Calculated properties

crystal	symmetry	case	theory	remark	result
LiIrIn2	Fm-3m	-	RPBE	not checked against measurements	Drude plasma frequency squared, (ħω_p,D)² 43.9 eV²
Y<sub>3</sub>WB<sub>7</sub>	Cmcm, no. 63	DFT-r2SCAN optimised structure, a<sub>0</sub> < c<sub>0</sub> < b<sub>0</sub>	r2SCAN + spin-orbit coupling + Boltzmann transport with a constant mean free path	not checked against measurements	orbital magnetoresistance with the field perpendicular to the current (three-axis average, field × mean free path = 100 T nm) 6.4 %; orbital magnetoresistance with the field perpendicular to the current (three-axis average, field × mean free path = 1000 T nm) 180 %; relative resistivity change from orbital motion in a longitudinal magnetic field, averaged over three axes at Bℓ = 100 T nm 3.0 %; relative resistivity change from orbital motion in a longitudinal magnetic field, averaged over three axes at Bℓ = 1000 T nm 38 %
near-interface O vacancy with both H and F added, for a-HfO<sub>2</sub> on a-InGaZn<sub>4</sub>O<sub>7</sub>	-	distance from interface 1 into the amorphous InGaZn<sub>4</sub>O<sub>7</sub>: 0.6 Å	HSE06	one site in one model; a metastable level; the glass itself may hold the carrier; this method missed its lab check	Fermi level above the amorphous InGaZn<sub>4</sub>O<sub>7</sub> VBM at which charge states +1 and 0 have equal formation energy 0.83 eV
transition state of the gas-phase reaction HCl + Si(NH2)3 → H + SiCl(NH2)3	-	doublet path; second reactant: a molecular model of a K centre, which is a threefold Si with an unpaired electron; surface modeled: silicon nitride	ωB97X-D3(BJ)	-	imaginary frequency ν‡ (absolute value) 365 cm-1; r_H–Si (extra reactant–reactant bond) 3.92 Å; Mayer bond index of the additional H–Si bond joining the two reactants 0.15; Hirshfeld partial charge summed over the first reactant's atoms -0.12 e; fragment spin population of reactant 1 0.48
W(110) with 3.5 F per nm² on its terrace	-	etch step *WF4 + *F → WF5(g) (the W is an adatom, and takes F from the terrace), 1.13 nm² cell	transition-state theory on RPBE//r2SCAN+rVV10	not checked against measurements; the products lie above the transition state; the reference surface isn't in its lowest form; the surface rearranged as it relaxed	log10 of the barrier-crossing rate constant in s⁻¹ at 25 °C -2.6; log10 of the barrier-crossing rate constant in s⁻¹ at 250 °C 3.5; log10 of the barrier-crossing rate constant in s⁻¹ at 600 °C 6.8
oxidative addition Ir(acac)(CO)<sub>2</sub> (g) + H<sub>2</sub> (g) → IrH<sub>2</sub>(acac)(CO)<sub>2</sub> (g)	-	acac: acetylacetonate	ωB97M-V//ωB97X-D3(BJ)	this method missed its lab check on activation energies	enthalpy barrier at 298 K with respect to the free reactants on the singlet potential energy surface 94.4 kJ mol⁻¹
surface reaction Ir(CH<sub>2</sub>CHCH<sub>2</sub>)<sub>3</sub>(a) → Ir(CH<sub>2</sub>CHCH<sub>2</sub>)<sub>2</sub>(a) + CH<sub>2</sub>CHCH<sub>2</sub>(a) over Si-terminated IrSi(011) (axes b < a < c)	-	-	optB88-vdW//rev-vdW-DF2	this method puts whole depositions too far uphill	reaction energy with each species adsorbed separately -1.50 eV
gas-phase dissociation TiCpCl → TiCl + Cp	-	-	r2SCAN-D4//ωB97X-D3(BJ)	not checked against measurements	bond dissociation energy at 0 K 4.44 eV